Crystal & Space group & System & Functional & Median relaxation time of heat-carrying phonons along the lowest-κ direction [ps] \\
\hline
C3H4LiN7O & P-1, triclinic & temperature: 300 K & r2SCAN+rVV10 & 5.6 \\